compound, symmetry, case, method, remark, result
θ-tantalum mononitride, -, "vacancy-mediated molybdenum diffusion on the tantalum sublattice, path: the lowest for long-range travel within one plane", GGA-PBEsol, a rival form or path lies close; not checked against measurements, "migration volume (positive if pressure raises the barrier) 4.6 Å3; strain derivative of the migration barrier for biaxial strain in the (001) plane (tensile positive) -161 meV/%; (∂E_m/∂ε)_min over orientations, uniaxial stress along [100], tension positive -102 meV/%; highest change in migration barrier per unit tensile strain over all orientations, uniaxial stress along [100] 34 meV/%"
a-InGaO (In:Ga = 1:2), -, "In atom (bonded to 5 O; 2.91 Å from the defect) at an O vacancy (charge +2; the missing O was bonded to 2 In and 1 Ga; nearest metals Ga at 2.2 Å, In at 2.5 Å, Ga at 2.5 Å, In at 2.9 Å and In at 3.5 Å)", LAK on r2SCAN geometries, "such values missed their lab check, which had only other elements; a learned potential made the glass", ¹¹⁵In NQCC (C_Q) 310 MHz
fourth transition state in the aqueous cleavage of the Si-O bond of SiF3-OSi(OH)3 (a cluster model of SiO2) by H2O2 (keeping its O-O bond), -, "3 further explicit waters, etchant at 1 mol/L, associative path; at this point: Si-O breaks and H transfer", B3LYP-D4/C-PCM, -, Si(central)–O(leaving) bond length 2.415 Å; imaginary frequency magnitude 447 1/cm
clean GaAs(110) surface, -, "surface As atom (bonded to 3 Ga, and to Cl of the adsorbate; 0.4 Å below the adsorbate-free surface's top heavy atom) beside reacted Cl2 (split into Cl (on As) and Cl (on Ga)), 0.74 nm⁻² coverage", r2SCAN ΔSCF on r2SCAN+rVV10 geometries, "its lab check passed, but had no case like this; its calibration, in a metal, may not carry over; other products may be lower", binding energy E_b of the arsenic 3d5/2 level with respect to the vacuum level of the surface without adsorbates (calibrated to one measured line) 46.88 eV
orthorhombic hafnium dioxide (HfO2), Pca21, "lanthanum–fluorine defect pair (La(Hf)–F(O)), charge +1, spin 1/2, on the O site with 3 Hf at a mean 2.10 Å, about C1 symmetry, nucleus: La with 7 O at 2.29 to 2.97 Å and 1 F at 2.46 Å, part of the defect, 2.31 Å from the atom with the most spin", PBEsol on HSE06 geometries, "a lower, rearranged state exists; the electron may be partly the host's own", atomic spin population (Voronoi partitioning) 0.037 electrons
aluminum nitride (AlN), -, "zinc–titanium defect pair (Zn(Al)–Ti(Al)), charge -1, spin 1/2, about Cs symmetry, nucleus: Al with 4 N at 1.84 to 1.90 Å, 3.12 Å from the atom with the most spin, mean of 2 alike", DD-PBE0 on HSE06 geometries, -, e²qQ/h of ²⁷Al 3.33 MHz; atomic spin population (Voronoi partitioning) 0.002 electrons
a free-standing (101) film of 6 cation layers cut from tetragonal (P42/nmc) Hf0.5Zr0.5O2, -, "indexed on a 3.6 × 3.6 × 5.2 Å cell, Hf and Zr in alternate planes, with 2 H2O taken up on each face, doped with 1 Ti for Hf per 45 Å² cell, dopants in the outermost cation layer at the face with the higher vacuum level before doping", one-shot HSE06 on r2SCAN+rVV10 orbitals and geometries, the same calculation in r2SCAN+rVV10 missed its lab check; the doped film is only metastable with the dopants in the middle, Ti segregation energy relative to the film centre (negative if favourable) -0.254 eV per Ti
"amorphous mixed oxide of indium, gallium and zinc in the atomic proportions 10:1:1", -, "O atom (bonded to 3 In and 1 Zn; 2.90 Å from the defect) at interstitial H (charge +1; as a hydroxyl; nearest metals In at 2.5 Å, In at 2.6 Å, In at 2.6 Å, In at 2.7 Å and In at 3.2 Å)", r²SCAN, such values missed their lab check; a learned potential made the glass, ¹⁷O quadrupolar coupling constant C_Q 2.50 MHz; quadrupole asymmetry parameter η 0.27